At the derived from a search for surface states (r2SCAN+rVV10) level, AgCuMgSiTe3Se (Pc) shows a surface band gap as a percentage of the bulk gap at the semi-local level of 90 %.

According to DFT (r2SCAN), trigonal Mn9Ga8S20 (P3m1, #156) has a shear modulus G of 15 GPa and a modulus of elasticity in tension of 37 GPa.

At the r2SCAN+rVV10 level, tetragonal HfAsSe (P4/nmm, #129) shows a D_calc of 9.54 g/cm^3, an energy relative to competing phases of 147 meV per atom, a cohesive energy of 5.22 eV/atom and a density of states at the Fermi level of 0.29 per eV per atom.

According to r2SCAN+rVV10, monoclinic NaSr2InAs2Te (C2/m, #12) has a calculated band gap of 0.75 eV.

According to DFT (r2SCAN), a tetragonal HfNbSi2SbSe(001) slab (P4/nmm, #129) has a surface energy of 0.22 J/m².

At the DFT (r2SCAN) level, monoclinic Ta7Nb2Au4C6 (P2/m, #10) shows an atomic volume of 13.9 Å3/atom.

According to r2SCAN+rVV10, hexagonal Nb3V2Ge3C (P63/mcm, #193) has a bulk modulus of 175 GPa.

At the r2SCAN+rVV10 level, orthorhombic CsCoGaRuO6 (C2221, #20) shows an atomic volume of 15.6 Å3/atom.